- clean TiN(100), reaction Ru(tmm)(CO)3 → Ru(tmm)(CO)2* + CO* (Ru(tmm)(CO)3 = tricarbonyl(trimethylenemethane)ruthenium) at a full inhibitor layer of aniline (bound by aniline → C6H6N* + ½ H2; 4.5 per nm²), 1.78 nm² slab cell, gas phase at 10 Pa: transition-state theory on optB88-vdW//r2SCAN+rVV10 (remark: not checked against measurements; from a constrained structure, not a true saddle; its electronic state is in doubt; the final products' energy is unknown; the inhibitors move aside, over an unknown barrier; with estimated vibrations) log10 of the net rate per site in s⁻¹, ignoring competing reactions (150 °C) -52.2, log10 of the net rate per site in s⁻¹, ignoring competing reactions (250 °C) -42.7, log10 of the net rate per site in s⁻¹, ignoring competing reactions (350 °C) -36.2
- a free-standing (101) film of 10 cation layers cut from rutile (P42/mnm) TiO2, bare: one-shot HSE06 on r2SCAN+rVV10 orbitals and geometries (remark: this method missed its lab check; the k-mesh can miss a band edge) ionisation energy (from the bulk band edge, mean of both faces) 7.59 eV
- gaseous Ni(iPr-fmd)2, iPr-fmd: N,N'-diisopropylformamidinato: PBE0-D3(BJ) (remark: a ground state's spin is unsure) dipole moment 0.01 D, HOMO energy -5.26 eV, calculated HOMO-LUMO gap 4.84 eV, zero-point energy 1139.1 kJ/mol, standard entropy at 298 K 674 J/(mol K), harmonic wavenumber of the strongest infrared band 1642 cm-1
- Si impurity at the hcp Ru (11-24)[1-100] symmetric tilt GB, interstitial solute, areal density 3.1 nm⁻²: PBEsol + Landauer transport (remark: the same calculation in r2SCAN missed its lab check on pure metals' clean boundaries; may not be converged) specific resistance added to the clean boundary's -0.092 fΩ m², specific resistance 0.649 fΩ m², mean electron reflection probability 53.2 %, Landauer conductance per area 0.8194 ×10¹⁵ S/m²
- a-In–Ga–Zn–O with cation ratio In:Ga:Zn = 3:1:1, O atom (bonded to 2 In and 2 Zn; 3.57 Å from the defect) at an O vacancy holding one H (charge +1; as H on metal; the missing O was bonded to 1 In and 3 Zn; nearest metals In at 2.0 Å, Zn at 2.1 Å, Zn at 2.2 Å, Zn at 2.7 Å and Zn at 3.2 Å): LAK on r2SCAN geometries (remark: such values missed their lab check; a learned potential made the glass; the sign means little, as η is near 1) quadrupole coupling C_Q of ¹⁷O -1.42 MHz
- the gas-phase reaction Hf(OMe)4 + H2O → Hf(OH)(OMe)3 + MeOH: PBE0-D3(BJ) magnitude of the transition state's imaginary frequency 786 cm-1, O-H distance in the transition state (breaking bond) 1.210 Å, Hf-O distance in the transition state (breaking bond) 2.162 Å, O-H distance in the transition state (forming bond) 1.190 Å, Hf-O distance in the transition state (forming bond) 2.206 Å
- perovskite BaTiO₃:Y,Nb (1 Y_Ti + 1 Nb_Ti per 8 f.u.), lowest-energy configuration found, relaxed at zero stress, space group Cm, pseudocubic axes a ≤ b ≤ c, single domain, clamped, 0 K: r2SCAN+rVV10 with PBEsol's Born charges and ε∞ (remark: this method missed its lab check; the cell is polar, so this may be a frozen ferroelectric's response) mean static permittivity 37.0, static permittivity along a 42.8, static permittivity along b 42.8, static permittivity along c 25.4
- gaseous Al(OtBu)3: PBE0-D3(BJ) dipole moment 0.00 D, HOMO energy -7.75 eV, calculated HOMO-LUMO gap 7.31 eV, zero-point energy 994.2 kJ/mol, standard entropy at 298 K 619 J/(mol K), harmonic wavenumber of the strongest infrared band 1093 cm-1